First-principles data

r2SCAN predicts that an In atom (bonded to 6 O; 2.71 Å from the defect) at interstitial H (charge -1; as a hydroxyl; nearest metals Zn at 2.2 Å, Zn at 2.3 Å, In at 2.5 Å, In at 2.6 Å and In at 2.7 Å) in amorphous InGaZnO₄ cooled from the melt at 270 K/ps (remark: not checked against measurements; a learned potential made the glass; metals trap two of the electrons, and in HSE06 such forms are almost never as stable as charge +1; includes a lasting rearrangement of the glass; without the cell's charged background, about 0.2 eV higher per unit of positive charge; with the core hole its sign may differ) has an In 1s XPS binding energy shift (initial-state approximation) referenced to the mean of all In sites in the defect-free film of -0.26 eV and an initial-state In 1s core-level shift (CLS) from the same atom's binding energy in the pristine structure of -0.16 eV.